First-principles data

At the r²SCAN level, LiCl (space group P63mc) shows a hydrostatic piezoelectric coefficient of 0.8 pC/N, a least principal strain coefficient in a field along the polar axis of -8.7 pC/N, a largest piezoelectric shear coefficient of 23.9 pC/N and a largest coupling of a shear thickness vibration of 12.5 %.

At the r²SCAN level, w-BN (space group P63mc) shows a hydrostatic piezoelectric coefficient of 0.2 pC/N, a least principal strain coefficient in a field along the polar axis of -0.5 pC/N, a largest piezoelectric shear coefficient of 1.5 pC/N and a largest coupling of a shear thickness vibration of 1.5 %.

At the r²SCAN level, Na2TlAgF6 (space group R3) shows a hydrostatic piezoelectric coefficient of 8.0 pC/N, a least principal strain coefficient in a field along the polar axis of 0.4 pC/N, a largest piezoelectric shear coefficient of 7.2 pC/N and a largest coupling of a shear thickness vibration of 1.0 %.

According to r²SCAN, ice XI (H2O) has a hydrostatic piezoelectric coefficient of 15.2 pC/N, a largest piezoelectric shear coefficient of 12.8 pC/N and a largest coupling of a shear thickness vibration of 2.6 %.

At the r2SCAN+rVV10 level, LiCaLaN2 (space group P3m1) shows a hydrostatic piezoelectric coefficient of 5.1 pC/N, a least principal strain coefficient in a field along the polar axis of -10.0 pC/N, a largest piezoelectric shear coefficient of 150.3 pC/N and a largest coupling of a shear thickness vibration of 53.8 %.

According to r2SCAN+rVV10, NaSnBr3 (space group P63) has a hydrostatic piezoelectric coefficient of 134.3 pC/N, a least principal strain coefficient in a field along the polar axis of 27.5 pC/N, a largest piezoelectric shear coefficient of 36.6 pC/N and a largest coupling of a shear thickness vibration of 7.0 %.

At the r²SCAN level, hexagonal HoGaO3 (space group P63cm) shows a hydrostatic piezoelectric coefficient of 0.0 pC/N, a least principal strain coefficient in a field along the polar axis of -0.2 pC/N, a largest piezoelectric shear coefficient of 0.7 pC/N and a largest coupling of a shear thickness vibration of 0.1 %.

According to r²SCAN, Sr7H12Br2 (space group P-6) has a hydrostatic piezoelectric coefficient of 0.0 pC/N, a largest piezoelectric shear coefficient of 4.7 pC/N and a largest coupling of a shear thickness vibration of 0.7 %.

At the r²SCAN level, CaAlSiH (space group P3m1) shows a hydrostatic piezoelectric coefficient of 12.5 pC/N, a least principal strain coefficient in a field along the polar axis of -1.9 pC/N, a largest piezoelectric shear coefficient of any cut of 15.9 pC/N and a largest coupling of a shear thickness vibration of 5.7 %.

According to r²SCAN, Na2HPO4 (space group Pmn21) has a hydrostatic piezoelectric coefficient of 3.7 pC/N, a least principal strain coefficient in a field along the polar axis of -3.6 pC/N, a largest piezoelectric shear coefficient of 12.9 pC/N and a largest coupling of a shear thickness vibration of 6.4 %.

At the r²SCAN level, chalcopyrite LiInTe2 (space group I-42d) shows a hydrostatic piezoelectric coefficient of 0.0 pC/N, a largest piezoelectric shear coefficient of 3.2 pC/N and a largest coupling of a shear thickness vibration of 0.2 %.

According to r²SCAN, BaZn2O3 (space group Cmc21) has a hydrostatic piezoelectric coefficient of 3.7 pC/N, a least principal strain coefficient in a field along the polar axis of -6.0 pC/N, a largest piezoelectric shear coefficient of 27.1 pC/N and a largest coupling of a shear thickness vibration of 14.0 %.

At the r²SCAN level, BaNdO(BO3) (space group P-6m2) shows a hydrostatic piezoelectric coefficient of 0.0 pC/N, a largest piezoelectric shear coefficient of 58.4 pC/N and a largest coupling of a shear thickness vibration of 29.9 %.

At the r²SCAN level, Li3NbS4 (space group P-43m) shows a hydrostatic piezoelectric coefficient of 0.0 pC/N, a largest piezoelectric shear coefficient of 2.6 pC/N and a largest coupling of a shear thickness vibration of 0.1 %.

According to r²SCAN, Na3H(OH)2 (space group Cm) has a hydrostatic piezoelectric coefficient of 9.4 pC/N, a largest piezoelectric shear coefficient of 26.8 pC/N and a largest coupling of a shear thickness vibration of 6.7 %.

At the r²SCAN level, Na5AsS4F2 (space group Amm2) shows a hydrostatic piezoelectric coefficient of 3.1 pC/N, a least principal strain coefficient in a field along the polar axis of -9.1 pC/N, a largest piezoelectric shear coefficient of 31.1 pC/N and a largest coupling of a shear thickness vibration of 15.7 %.

At the r²SCAN level, BeTiO3 (space group Amm2) shows a hydrostatic piezoelectric coefficient of 1.7 pC/N, a least principal strain coefficient in a field along the polar axis of -0.7 pC/N, a largest piezoelectric shear coefficient of 9.2 pC/N and a largest coupling of a shear thickness vibration of 3.1 %.

At the r2SCAN+rVV10 level, Ba(OH)F (space group Imm2) shows a hydrostatic piezoelectric coefficient of 1.4 pC/N, a least principal strain coefficient in a field along the polar axis of -0.6 pC/N, a largest piezoelectric shear coefficient of 5.2 pC/N and a largest coupling of a shear thickness vibration of 0.8 %.

At the r²SCAN level, Sr3CaSi2S8 (space group P1) shows a hydrostatic piezoelectric coefficient of 14.2 pC/N, a largest piezoelectric shear coefficient of 26.1 pC/N and a largest coupling of a shear thickness vibration of 9.2 %.

At the r²SCAN level, SrBe3O4 (space group P-62c) shows a hydrostatic piezoelectric coefficient of 0.0 pC/N, a largest piezoelectric shear coefficient of 0.8 pC/N and a largest coupling of a shear thickness vibration of 0.1 %.

According to r²SCAN, beta-GaO(OH) has a hydrostatic piezoelectric coefficient of 8.4 pC/N, a least principal strain coefficient in a field along the polar axis of -3.6 pC/N, a largest piezoelectric shear coefficient of 9.7 pC/N and a largest coupling of a shear thickness vibration of 7.4 %.

At the r²SCAN level, epsilon-VO(PO4) (space group Cc) shows a hydrostatic piezoelectric coefficient of 15.1 pC/N, a largest piezoelectric shear coefficient of 17.7 pC/N and a largest coupling of a shear thickness vibration of 13.6 %.

At the r²SCAN level, Ba4Ti3GeO12 (space group R3m) shows a hydrostatic piezoelectric coefficient of 33.7 pC/N, a least principal strain coefficient in a field along the polar axis of 8.1 pC/N, a largest piezoelectric shear coefficient of 234.9 pC/N and a largest coupling of a shear thickness vibration of 64.2 %.

According to r2SCAN+rVV10, SrCaIBr3 (space group P21) has a hydrostatic piezoelectric coefficient of 0.4 pC/N, a least principal strain coefficient in a field along the polar axis of -2.2 pC/N, a largest piezoelectric shear coefficient of 4.7 pC/N and a largest coupling of a shear thickness vibration of 0.3 %.

At the r²SCAN level, Li2TiO3 (space group Imm2) shows a hydrostatic piezoelectric coefficient of 18.5 pC/N, a least principal strain coefficient in a field along the polar axis of -5.5 pC/N, a largest piezoelectric shear coefficient of 26.9 pC/N and a largest coupling of a shear thickness vibration of 14.5 %.

According to r²SCAN, CuScTe2 (space group P3m1) has a hydrostatic piezoelectric coefficient of 2.8 pC/N, a least principal strain coefficient in a field along the polar axis of 0.4 pC/N, a largest piezoelectric shear coefficient of 11.1 pC/N and a largest coupling of a shear thickness vibration of 1.3 %.

According to r²SCAN, Li2Ti2O5 (space group Ccc2) has a hydrostatic piezoelectric coefficient of 0.1 pC/N, a least principal strain coefficient in a field along the polar axis of -4.2 pC/N, a largest piezoelectric shear coefficient of 9.6 pC/N and a largest coupling of a shear thickness vibration of 4.1 %.

At the r²SCAN level, Li5BaF7 (space group P31c) shows a hydrostatic piezoelectric coefficient of 0.4 pC/N, a least principal strain coefficient in a field along the polar axis of -7.5 pC/N, a largest piezoelectric shear coefficient of 25.9 pC/N and a largest coupling of a shear thickness vibration of 12.6 %.

At the r²SCAN level, Dy3CuGeSe7 (space group P63) shows a hydrostatic piezoelectric coefficient of 19.3 pC/N, a least principal strain coefficient in a field along the polar axis of -20.9 pC/N, a largest piezoelectric shear coefficient of 64.9 pC/N and a largest coupling of a shear thickness vibration of 24.4 %.

At the r2SCAN+rVV10 level, Ba3WO5Cl2 (space group Imm2) shows a hydrostatic piezoelectric coefficient of 23.8 pC/N, a least principal strain coefficient in a field along the polar axis of -15.8 pC/N, a largest piezoelectric shear coefficient of 34.2 pC/N and a largest coupling of a shear thickness vibration of 10.3 %.